{"formula": "rock-salt GaN co-doped with 37.5 at.% Mg and 12.5 at.% W (cation basis)", "case": "stress-free, one quasi-random Ga24Mg18W6N48 cell", "xc": "HSE06 on r²SCAN+rVV10 geometries", "remark": "not checked against measurements", "ΔE_v relative to wurtzite (anion alignment) [eV]": -0.63, "conduction band edge position relative to the wurtzite conduction band edge, aligned at the anions [eV]": 0.76}
{"formula": "the gas-phase oxidative addition Pt(CH3)2 + PH3 → PtH(CH3)2(PH2)", "xc": "PW6B95-D3(BJ) on a saddle from the learned potential OrbMol-v2", "remark": "not checked against measurements; DFT didn't confirm this saddle; strong spin-orbit coupling is left out", "E_el(TS) − E_el(separated reactants) for singlet step 2 of 2 [kJ/mol]": -5.3}
{"formula": "wurtzite InN", "sg": "No. 186", "case": "zirconium substitutional on indium, charge +1", "xc": "PBEsol", "remark": "the host's gap nearly or wholly closes in this functional", "Zr–N bond-stretching stiffness for each of the 4 N atoms closest to Zr [eV/Å²]": 10.3}
{"formula": "Sn-on-Ga substitutional defect near the amorphous Al2O3/amorphous InGaZnO4 heterointerface", "case": "2.5 Å into the amorphous InGaZnO4 from interface 2, at a site bonded to 4 O", "xc": "r2SCAN", "remark": "one site in one model; shallow levels aren't counted", "lowest-formation-energy charge state across the whole amorphous InGaZnO4 band gap [e]": 1}
{"formula": "gaseous TeCl(NEt2)⁻", "case": "doublet, anion of: chloro(diethylamido)tellurium", "xc": "ωB97X-D3(BJ)", "Hirshfeld charge q(Te) [e]": -0.04, "Hirshfeld charge q(Cl) [e]": -0.63, "Hirshfeld charge on the NEt2 ligand [e]": -0.33, "Hirshfeld spin population ρ_spin(Te)": 0.69, "Hirshfeld spin population ρ_spin(Cl)": 0.08, "sum of Hirshfeld atomic spin populations over the diethylamido ligand": 0.23}
{"formula": "bixbyite In2O3", "sg": "Ia-3", "case": "N on O's site next to Zn on In's site, charge +3, C1 symmetry, local vibrational mode: the 2nd highest of 3, an asymmetric O-N-O stretch", "xc": "r2SCAN", "KE(defect N)/KE(mode)": 0.61, "fraction of the mode's kinetic energy on one O atom 1.35 Å from the defect N atom": 0.20, "fraction of the mode's kinetic energy on one O atom 1.34 Å from the defect N atom": 0.17, "vibration angle of the defect's N atom from a ⟨110⟩ direction [°]": 4}
{"formula": "NH2 adsorbate on Rh(211) precovered with ethylcyclopentadienyl at an areal density of 1.7 nm⁻²", "case": "1.78 nm² cell", "xc": "r²SCAN+rVV10//rev-vdW-DF2", "remark": "the same calculation in rev-vdW-DF2 missed its lab check on clean surfaces; the slab's lower magnetic state isn't used", "formation energy with NH3(g) and H2(g) as reference states [eV]": -0.98}
{"formula": "the reaction HN(CH3)2* → N(CH3)2* + H* on Ni/Si-terminated NiSi(010) (axes b < a < c)", "xc": "harmonic transition-state theory on RPBE//rev-vdW-DF2", "log₁₀ of the forward rate constant k_f (s⁻¹) at 200 °C": 7.4, "log₁₀ of the forward rate constant k_f (s⁻¹) at 300 °C": 8.4, "log₁₀ of the forward rate constant k_f (s⁻¹) at 400 °C": 9.1, "common logarithm of the rate constant of the back reaction in s⁻¹ per site, at 300 °C and unit coverages": 7.4, "common logarithm of the reaction probability per molecule striking the surface from the gas at 300 °C": -4.8}
{"formula": "polar Pca2₁ phase of ZrO2 with 6.25 cat.% Y and H on 3.12% of anion sites", "case": "stress-free, one quasi-random Zr30Y2O62H2 cell", "xc": "r²SCAN+rVV10", "average clamped static dielectric constant": 24.7, "ε_11^S (static, a = long axis)": 20.8, "static relative permittivity ε_r along the b axis at constant strain": 25.9, "static dielectric constant along the polar c axis at fixed strain": 27.3}
{"formula": "zinc-blende GaAs", "sg": "F-43m", "case": "Ag on Ga's site, net spin 2 μB at charge 0 and 1 μB at charge -1", "xc": "r2SCAN", "remark": "the carrier changes its orbital on the way; from an extrapolated curve; such barriers missed their lab check, and real ones can be far lower", "E_b,p (classical, CC diagram, q = -1 before capture) [eV]": 0.13}
{"formula": "AlN", "sg": "No. 186", "case": "N-site O at a c-type TSD, Burgers vector [0001], line along [0001], lowest core structure found, one defect per 10.0 Å of line", "xc": "HSE06 on r²SCAN geometries", "remark": "the same calculation in r2SCAN missed its lab check in Si", "dislocation binding energy of the defect with charge +1, positive if attractive [eV]": 1.61, "dislocation binding energy of the defect with charge -1, positive if attractive [eV]": 5.18}
{"formula": "Mo2C", "sg": "Pbcn", "case": "O migration by the interstitial mechanism, at the highest saddle for diffusion in three dimensions, O next to 4 Mo and 3 C", "xc": "r2SCAN", "lower vibrational energy ħω of O perpendicular to the migration path (host atoms fixed) [meV]": 77, "vibrational quantum of O for the higher of two modes orthogonal to the reaction coordinate (rigid host) [meV]": 88}